Task: estimate the r2SCAN meta-GGA result for intermetallic Sr$_{2}$Ag$_{3}$Au (space group Cm).
Answer: Fermi-level DOS including spin-orbit effects 0.33 per eV per atom

Task: estimate the r2SCAN meta-GGA result for rubidium calcium rhenium nitride (RbCa$_{2}$ReN$_{4}$) (space group Pmn2$_{1}$).
Answer: volume 18.1 Å^3/atom

Task: estimate the r²SCAN+SOC result for Br4 Cl3 S1 Ta3 (space group P3m1).
Answer: r²SCAN energy gap with spin-orbit interaction 1.10 eV

Q: What does r2SCAN meta-GGA give for Hf2Ru3Sb2 (space group R3m)?
A: The minimum Ru–Sb interatomic distance is 2.69 Å and the minimum Hf–Ru interatomic distance is 2.70 Å.

Q: What does r2SCAN meta-GGA give for La3Sc2S7 (space group Cm)?
A: The La 5d projected DOS at the Fermi level (states/eV per La atom) is 0.20, the La 4f projected DOS at the Fermi level (states/eV per La atom) is 0.048, the Sc 3d projected DOS at the Fermi level (states/eV per Sc atom) is 0.35 and the S 3p projected DOS at the Fermi level (states/eV per S atom) is 0.016.

Q: What does r2SCAN meta-GGA give for wurtz-kesterite Li$_{2}$ZnGeSe$_{4}$?
A: The elastic stiffness constant C$_{44}$ is 19.7 GPa, the elastic stiffness constant C$_{55}$ is 18.4 GPa, the elastic stiffness constant C$_{66}$ is 14.2 GPa, the elastic stiffness constant C$_{15}$ is 0.1 GPa, the elastic stiffness constant C$_{25}$ is -0.3 GPa and the elastic stiffness constant C$_{35}$ is 0.8 GPa.

Task: estimate the r²SCAN+rVV10 result for Br2 Cl2 Nb1 (space group Immm).
Answer: size of the Cl NMR quadrupolar coupling C$_{Q}$ 8.46 MHz and highest Cl NQR frequency 4.27 MHz

Q: What does r2SCAN meta-GGA give for titanium selenide (Ti$_{13}$Se$_{24}$) (space group P$\bar{1}$)?
A: The calculated energy band gap is 0.00 eV.

Q: What does r2SCAN meta-GGA give for Ba1 Mg1 Nb1 O6 Sr1 (space group F$\bar{4}$3m)?
A: The reflectance at 450 nm is 11 %, the reflectance at 550 nm is 8 %, the reflectance at 633 nm is 6 % and the reflectance at 650 nm is 5 %.

Q: What does r2SCAN meta-GGA give for niobium germanide (Nb$_{2}$Ge) (space group Pnma)?
A: The plasma frequency is 3.25 eV, the rms Fermi velocity ⟨v_F²⟩^(1/2) is 4.43 ×10⁵ m/s, the bulk resistivity × electron mean free path is 21.6 ×10⁻¹⁶ Ω m², the smallest intraband plasma frequency is 2.77 eV, the Drude plasma energy (maximum over directions) is 3.56 eV and the resistivity scaling figure of merit ρλ for the best axis is 18.2 ×10⁻¹⁶ Ω m².

Q: What does r²SCAN+rVV10 give for O1 Te2 Y2 (space group Ibam)?
A: The c-axis electron effective mass is 0.28 mₑ, the electron mass parallel to the b-axis is 0.29 mₑ and the m$_{e}$*[100] is 1.1 mₑ.

Task: estimate the r²SCAN+rVV10 shifted to the HSE06 gap result for C$_{7}$H$_{6}$Cl$_{2}$N$_{2}$S (space group P$\bar{1}$).
Answer: static refractive index n(0) 1.86, clamped-ion dielectric permittivity ε(∞) 3.45, n at 589 nm 1.91, long-wavelength Δn 0.407, optical anisotropy Δn (589 nm) 0.462 and reciprocal dispersive power 21

Task: estimate the r2SCAN meta-GGA result for As1 Ge1 V6 (space group Pm$\bar{3}$).
Answer: DOS(E$_{F}$) 0.98 per eV per atom

Q: What does r2SCAN meta-GGA give for titanium tantalum zinc carbide (Ti$_{2}$TaZnC) (space group P4/mmm)?
A: The volume is 14.6 Å^3/atom.

Q: What does r²SCAN+rVV10 give for C$_{9}$H$_{4}$OF$_{4}$ (space group P1)?
A: The avg. Bader vol. (C) is 9.5 Å³, the avg. Bader vol. (H) is 5.8 Å³, the avg. Bader vol. (O) is 13.5 Å³ and the avg. Bader vol. (F) is 14.8 Å³.

Task: estimate the r2SCAN meta-GGA result for hafnium chromium arsenide (HfCrAs$_{2}$) (space group P$\bar{3}$m1).
Answer: Hf 5d projected DOS at the Fermi level (states/eV per Hf atom) 0.57, Cr 3d projected DOS at the Fermi level (states/eV per Cr atom) 0.46, As 4s projected DOS at the Fermi level (states/eV per As atom) 0.015 and As 4p projected DOS at the Fermi level (states/eV per As atom) 0.13